r2SCAN+rVV10 gives acetone adsorbed on fluorinated monoclinic HfO2(-111), with 18.3 F per nm² (adsorbed as the whole molecule, 0.76 per square nanometre) (remark: not checked against measurements; the surface is metastable, as it has a lower form; a bond of the surface opens) a ΔE_ads (negative means binding) of -1.48 eV.
HSE06-D3//r2SCAN+rVV10 predicts that Si(100)-(2×1) with one OH and one H on each dimer (OH all on the same side of the row) and adsorbed COS (adsorbed as the whole molecule, 0.85 per square nanometre) (remark: not checked against measurements; at best metastable, as a reacted form is lower in r2SCAN+rVV10) has a ΔE_ads (negative means binding) of -0.28 eV.
ωB97M-V//r2SCAN+rVV10 predicts that NO/hydroxylated m-ZrO2(-111), bridging OH density 4.5 nm⁻² (adsorbed as the whole molecule, 0.75 per square nanometre) (remark: not checked against measurements) has a ΔE_ads (negative means binding) of -0.39 eV.
ωB97M-V//r2SCAN+rVV10 gives BuPO3H2 adsorbed on dried amorphous SiO2, with strained, exposed Si and 1.4 free OH per nm² (coverage 0.69 per nm², intact) (remark: the same calculation in r2SCAN+rVV10 missed its lab check; one small patch, and a learned potential made the glass; the surface is metastable, as it has a lower form; at best metastable, as a reacted form is lower in r2SCAN+rVV10) a ΔE_ads (negative means binding) of -2.43 eV.
r2SCAN+rVV10 gives SiH3(NMe2) adsorbed on bare InP(110) (adsorbed as the whole molecule, 0.68 per square nanometre) (remark: this method missed its lab check) a ΔE_ads (negative means binding) of -1.06 eV.
optB88-vdW//rev-vdW-DF2 gives CO adsorbed on the N termination of epsilon-TaN(10-11) (remark: the same calculation in rev-vdW-DF2 missed its lab check) a binding energy to the surface (negative if bound) of -1.94 eV and an E_form (ref. CH4(g), H2O(g), H2(g)) of 0.70 eV.
rev-vdW-DF2 predicts that tricarbonyl(2,3-dimethylbutadiene)ruthenium adsorbed on Ru(0001), with a quarter layer of O in hcp hollows (2×2) (adsorbed as the whole molecule, 0.99 per square nanometre) (remark: not checked against measurements; at best metastable, as a reacted form is lower in r2SCAN+rVV10) has a ΔE_ads (negative means binding) of -3.20 eV.
RPBE//rev-vdW-DF2 predicts that Ir(111) with adsorbed BF3 (remark: the same calculation in rev-vdW-DF2 missed its lab check) has a binding energy to the surface (negative if bound) of 0.11 eV and an E_form (ref. HF(g), BH3(g), H2(g)) of -3.69 eV.